Calculated properties

reaction Ni(Me-amd)2* → Ni(CH3NC(CH3)NCH2)(Me-amd)* + H* on Al/Ni-terminated NiAl(110) precovered with 7.3 CH3 per nm², 1.64 nm² cell, Me-amd: N,N'-dimethylacetamidinate
functional: harmonic transition-state theory on rev-vdW-DF2
remark: this method missed its lab check on clean surfaces' barriers; the surface itself rearranges; a bond is so stretched that an adsorbate may be little more than its pieces; the layer rearranges into a higher form than its reference, and a lower one may exist; the barrier may be far too high, as the path may not begin at the reactant's lowest pose; may be too fast, as any rise to the separated fragments isn't counted
log10(k1/s⁻¹), forward step, T = 200 °C: -2.7
log10(k1/s⁻¹), forward step, T = 300 °C: 0.0
log10(k1/s⁻¹), forward step, T = 400 °C: 1.8

amorphous Al2O3 on amorphous InGa3Zn2O8, O atom (bonded to 2 Ga at 1.85 Å and 1 Zn at 1.92 Å; 2.8 Å from the defect's centre; 1.4 Å into the amorphous InGa3Zn2O8 from the interface) at interstitial O (charge -2; 0.8 Å into the amorphous InGa3Zn2O8 from the interface) in a stack
functional: PBEsol ΔSCF on HSE06 geometries
remark: atoms' shifts narrowly missed their lab check; one small model of the interface; includes a wider rearrangement of the stack; atoms move off their sites
O 1s XPS peak shift toward higher binding energy from the average position inside the amorphous InGa3Zn2O8 before the defect is introduced: -0.88 eV
O 1s initial-state shift with respect to the average binding energy in the interior of the amorphous InGa3Zn2O8 without the defect: -1.09 eV
screening contribution to the O 1s binding-energy shift with respect to the average inside the a-InGa3Zn2O8 without the defect: 0.21 eV

bare iridium (111) substrate, band of the antisymmetric Si-C stretch of CH3 bonded to Si (mixed with the rock of CH3 bonded to Si; 2 modes per cell) at the reacting site before the step SiMe3* → SiMe2* + Me* (earlier: SiMe3(NMe2) dissociates at its bond to NMe2), 1.0 nm² cell
functional: PBEsol
average length of the stretching bonds: 1.890 Å

dissociation of adsorbed SiBrI2 into adsorbed SiI2 and adsorbed Br on the Si-terminated (021) surface of C49-TiSi2 (indexed with a < c < b)
functional: harmonic transition-state theory on RPBE//rev-vdW-DF2
remark: an adsorbate has partly split; the surface itself rearranges
log10 of the reverse rate constant in s⁻¹ at 300 °C, per site at unit coverages: 2.5

A-La2O3, N_O, net spin 1 μB at charge +6 and 0 μB at charge +5, in a metastable form at charge +5
functional: DD-r²SCAN
remark: it has rearranged away from the named sites; one charge is never the lowest (negative U); an unsure charge correction; the host itself traps this carrier about as well
(6+/5+) defect level above the top of the valence band: 0.82 eV
(6+/5+) defect level below the bottom of the conduction band: 5.21 eV

beta-Si3N4, nearest-neighbor Hf_Si–Si_N pair, charge -2, spin 1/2, on the N site with 3 Si at a mean 1.74 Å, about C1 symmetry, nucleus: Si with 3 N at 1.78 to 1.83 Å and 1 Si at 2.39 Å, 2.39 Å from the atom with the most spin
functional: DD-PBE0 on HSE06 geometries
remark: the isotropic part lacks core polarization
isotropic hyperfine interaction with the ²⁹Si nucleus: 14.8 MHz
anisotropic part b of the silicon-29 hyperfine interaction (where A∥ = a + 2b): -14.5 MHz

initially bare α-quartz SiO2(0001), closed by siloxane bridges, after replacing 3.5 O per nm² by 2 Cl each, reaction O(surface) + 2 HCl(g) → 2 Cl(surface) + H2O(g), 1.44 nm² cell
functional: (RPA+rSE)@PBEsol//r²SCAN+rVV10
remark: not checked against measurements; a rebuilt layer, which a real surface needn't reach
ΔEr averaged over coverage from 0 to this value: -0.33 eV

rutile TiO2, Ir_Ti, net spin 2 μB at charge +3 and 3 μB at charge +2
functional: HSE06
remark: the spin is unsure; depends on the cell's size; the host also self-traps holes; such energies were too low in their lab check
vertical photoionization energy for hole emission from charge state +3: 1.04 eV

As2Se3 (amorphous), one CH4 molecule, at one cell's lowest site, centred 2.97 Å from the nearest atom of the undisturbed glass, closest contact H to Se 2.78 Å
functional: rev-vdW-DF2 on r²SCAN+rVV10 geometries
remark: not checked against measurements; a learned potential made the glass
gas insertion energy E_ins (w.r.t. the free gas, negative for binding): -0.10 eV

BN (F-43m), S on N's site next to a vacancy of N, charge +1, spin 1/2, about Cs symmetry, nucleus: B with 3 N at 1.54 to 1.66 Å and 1 B at 2.00 Å, 2.71 Å from the atom with the most spin
functional: HSE06
remark: a lower, rearranged state exists; in a test radical the isotropic part was over 25% off the all-electron value
¹¹B Fermi contact term A_iso: 66.3 MHz
¹¹B anisotropic hyperfine constant b (A∥ = a + 2b): 9.46 MHz

HfSiO4 (I41/amd), Co on Hf's site, charge -1, spin 2, about C2v symmetry, nucleus: Co with 6 O at 2.03 to 2.12 Å, part of the defect and with the most spin
functional: HSE06
remark: transition-metal guests' couplings missed their lab check; the orbital term is left out, and may be large
smallest-magnitude principal value of the ⁵⁹Co hyperfine tensor: -76.1 MHz
intermediate-magnitude principal value of the ⁵⁹Co hyperfine tensor: -213 MHz
largest-magnitude ⁵⁹Co principal HFCC Aii: -224 MHz
cobalt-59 Fermi contact coupling due to core polarisation: -215 MHz

aqueous [Sc(C2HO4)(H2O)5]²⁺, distorted pentagonal bipyramidal, singlet, ligand bound by 2 carboxyl O, protonated at carboxyl O; ligand, in any protonation state: oxalate
functional: ωB97M-V/SMD//B3LYP-D4 with no outer waters
Sc charge in Knizia's intrinsic atomic orbital scheme: 1.50 e
IAO charge of oxalate: -0.53 e
average net charge per water ligand from IAO population analysis: 0.21 e
most positive IAO partial charge among the hydrogen atoms: 0.453 e

Si(110) slab with H atoms on the remaining surface sites, band of the antisymmetric Ge-H stretch of GeH3 bonded to Si (one mode per cell) at the reacting site after the step Ge2H6(g) → GeH3* + GeH3* (at two bonded surface atoms (bare Si and bare Ge)), 1.3 nm² cell
functional: PBEsol
remark: not checked against measurements; the product may have lower forms
infrared intensity I⊥ (per cell, field perpendicular to the surface plane): 4.0 km/mol

V_Ga + H near the interface of an amorphous HfO2 film on amorphous InGaZnO4, 1.0 Å into the amorphous InGaZnO4 from interface 1
functional: r2SCAN
remark: one site in one model; the defect moves or rebonds away from this site; not checked against measurements
detachment energy of hydrogen as a free atom, with the charge state staying at -2: 4.82 eV

4H-SiC:Ti (P63mc, [Ti] = 1.3×10²¹ cm⁻³, 2.78% of Si sites), periodic array of neutral dopants, site beside 4 C (quasi-cubic), at the undoped r2SCAN lattice, site symmetry 3m, no spin-orbit coupling
functional: r2SCAN
remark: the same calculation in HSE06 missed its lab check; another form is close in energy, and other methods may prefer it; other states lie between the host-like edges
computed bandgap shift upon doping, measured between the host-like band edges: -0.035 eV

amorphous Ga-Zn oxide (Ga:Zn = 1:5), O atom (of a hydroxyl; neighbours Zn at 2.01 Å (which has 4 O), Zn at 2.06 Å (4 O), Zn at 2.10 Å (4 O); H at 0.968 Å; 0.97 Å from the defect) at interstitial H (charge +1; as a hydroxyl; nearest metals Zn at 2.6 Å, Zn at 2.6 Å, Zn at 2.7 Å, Zn at 3.1 Å and Ga at 3.4 Å)
functional: LAK with a full core hole on r²SCAN geometries
remark: such values missed their lab check; a learned potential made the glass; includes a lasting rearrangement of the glass
ΔE_onset (O K-edge XAS, relative to the same atom without the defect): 1.87 eV
defect-induced shift of the same atom's O K-edge absorption centroid: 0.63 eV

charge-compensated Al/Y co-doped polar orthorhombic HfO2 (Pca2_1) with Al on 3.12% and Y on 3.12% of cation sites and vacancies on 1.56% of O sites, stress-free, one quasi-random Hf30AlYO63 cell
functional: r²SCAN+rVV10
cell volume divided by the number of cation sites: 33.31 Å3
average polar anion displacement relative to the fluorite structure: 0.256 Å

fluorinated ZnO(10-10) surface of wurtzite, 11.9 F per nm², Cl atom (bonded to Mo, and to 2 Zn of the surface) of intact adsorbed MoO2Cl2, coverage 0.75 per nm²
functional: HSE06 ΔSCF on r²SCAN+rVV10 geometries
remark: its lab check passed, but had no case like this; the surface is metastable, as it has a lower form; partly dissociated, with a bond stretched by over 18%; at best metastable, as a reacted form is lower; a bond of the surface opens
Cl 2p3/2 binding energy (referenced to the vacuum level of the adsorbate-free surface, calibrated to one measured line): 205.30 eV

amorphous indium-gallium oxide (1:5 In:Ga), O atom (neighbours Ga at 1.86 Å (which has 4 O), Ga at 2.00 Å (5 O), Ga at 2.05 Å (5 O), In at 2.42 Å (6 O); 2.88 Å from the defect) at interstitial H (charge -1; as H on metal; nearest metals Ga at 1.9 Å, In at 1.9 Å, Ga at 3.0 Å, Ga at 3.2 Å and Ga at 3.5 Å)
functional: LAK on r²SCAN geometries
remark: such values missed their lab check; a learned potential made the glass; usually not the lowest form at this charge
electric quadrupole coupling constant C_Q of the O-17 nucleus: 2.70 MHz
asymmetry parameter η of the electric field gradient tensor: 0.65

hexagonal wurtzite Al0.67Sc0.33N(0001) slab between the Ti-terminated (111) surfaces of two TiN electrodes shorted together, 8 cation planes thick, ordered alloy with zigzag chains of the rarer cation, rock-salt TiN strained to fit the film, abrupt single-domain model, with Ru in place of the metal of the electrode's first plane at its top interface
functional: LDA on r²SCAN+rVV10 geometries
remark: not checked against measurements; the electrode is strained by up to 5.6%; an electrode reconstructed; such voltages were far off in lab checks, mostly with the wrong sign
built-in voltage Vbi (top minus bottom electron barrier, D = 0): 0.50 V

monoclinic HfO2, nearest-neighbor Y_Hf–Zr_Hf pair, charge +1, spin 1, about C1 symmetry
functional: DD-PBE0 on HSE06 geometries
total net spin on hafnium atoms: -0.06 electrons
total net spin on oxygen atoms: 2.06 electrons
total net spin on yttrium atoms: -0.01 electrons
total net spin on zirconium atoms: 0.00 electrons

MoC (P-6m2), Hf_Mo, rich limits set by the pure elements or spontaneous vacancies, ignoring other compounds
functional: PBEsol on r²SCAN geometries
remark: not checked against measurements
dissolution energy of Hf from bulk Hf (Mo-rich): 0.66 eV
dissolution energy of Hf from bulk Hf (C-rich): 0.21 eV

diffusion of cobalt in bulk copper
functional: rev-vdW-DF2
remark: the same calculation in r2SCAN missed its lab check
Em of the substitutional Co–Cu vacancy pair: 0.99 eV

AlN(10-10), with one OH on each top Al and one H on each top N, C atom (bonded to 3 H and Al; one of 2 alike) of intact adsorbed AlMe2Cl, coverage 1.08 per nm²
functional: r²SCAN ΔSCF on r²SCAN+rVV10 geometries
remark: not checked against measurements; the surface is metastable, as it has a lower form
C 1s BE shift from the vapor-phase Me2AlCl value for C with bonds to 3 H and Al: -2.07 eV
initial-state C 1s core-level binding-energy shift (reference: C bonded to 3 H and Al in gaseous AlMe2Cl): -1.22 eV
final-state (screening) contribution to the C 1s core-level shift relative to C bonded to 3 H and Al in gaseous AlMe2Cl: -0.85 eV

Si40O70 model of amorphous SiOₓ with x = 1.75, reaction Si-Si + HBr → Si-Br + H-Si of one molecule with one Si-Si bond, at one 2.38 Å bond picked as typical, with the attacked Si bonded to 3 O and 1 Si, and the leaving Si to 3 O and 1 Si at angles of 107°, 108° and 118° to the bond
functional: PBE0-D3(BJ) on r²SCAN+rVV10 geometries
remark: barely checked against measurements; the glass is a bond-switching model; other bonds change too; probably about 0.2 eV too low, to judge by coupled cluster on molecules
energy of the transition state with respect to the separated reactants (free molecule and glass): 1.59 eV
activation energy relative to the molecule's lowest-energy state next to the bond: 1.49 eV

near-interface Ga dangling bond (N3 backbonds) + SH, Si3N4 on polar GaN, 0.6 Å into the GaN from interface 1, the Ga face, (0001), of GaN against Si3N4
functional: r2SCAN
remark: one site in one model; the site was built around H, so may be tight; a lower structure may be missing; not checked against measurements
passivation reaction energy (negative if exothermic) exchanging atoms with orthorhombic S8 and H2 molecules (Fermi level at mid-gap of GaN): 0.76 eV
defect passivation reaction energy from H2S evolving 1/2 H2, exothermic negative, EF at midgap of GaN: 1.04 eV

single W adatom on bare WC(0001), ending in W
functional: transition-state theory on RPBE with r²SCAN+rVV10's prefactor
remark: the same calculation in r2SCAN+rVV10 missed its lab check on barriers
Γ_hop per path in the easiest direction at 25 °C: 3700 s⁻¹
Γ_hop per path in the easiest direction at 100 °C: 210000 s⁻¹
Γ_hop per path in the easiest direction at 250 °C: 2.1e+07 s⁻¹
Γ_hop per path in the easiest direction at 400 °C: 2.7e+08 s⁻¹

aqueous Si-O bond breaking by two HF etchant molecules in the Si(OSiH3)(CH3)2-OSiH3 cluster model of low-k carbon-doped oxide, 3 further explicit waters, etchant at 1 mol/L, its parts already together, direct path with no adduct
functional: LC-ωPBE-D3(BJ)/SMD//B3LYP-D4
remark: this method missed its lab check
maximum Gibbs energy rise from the reactants or any minimum to a later transition state at 25 °C: 80.9 kJ/mol
common logarithm of the transition-state theory (TST) rate per bond per second with 1 molar pre-associated etchant at 25 °C: -1.4

TiN (Fm-3m), vacancy-mediated cadmium diffusion, on Ti's site, paired with a vacancy of Ti
functional: PBEsol on r²SCAN geometries
remark: not checked against measurements
impurity–vacancy binding energy (positive if attractive): 0.03 eV

heavily Zr-doped GaN (P6₃mc) at a doping level of 6.1×10²⁰ cm⁻³ (1.39% of Ga replaced), periodic array of neutral dopants, at the undoped r2SCAN lattice, no spin-orbit coupling
functional: TASK on r²SCAN geometries
remark: not checked against measurements
penetration of the Fermi level into the conduction band: 0.925 eV

an extra Ir atom in amorphous AlN, charge 0, mean over cells
functional: r2SCAN
remark: not checked against measurements; a learned potential made the glass; a lower path may be missing
migration energy barrier to a distance of 10 Å, referenced to the lowest site: 3.79 eV

the aqueous cleavage of the Ge-Si bond of Ge(SiH3)3-SiH3 (a cluster model of SiGe) by water (helped by H3PO4), 3 further explicit waters, etchant at 1 mol/L, direct path with no adduct
functional: PBE0-D3(BJ)/SMD//B3LYP-D4
remark: this method missed its lab check
ΔG(separated reactants → reactant complex) at 25 °C: 36.4 kJ/mol
G(TS) − G(separated reactants) at 25 °C for forming Ge-O, breaking Ge-Si and transferring H: 199.8 kJ/mol
Gibbs energy ΔG of the post-reactive complex relative to the reactants at infinite separation (25 °C): 59.8 kJ/mol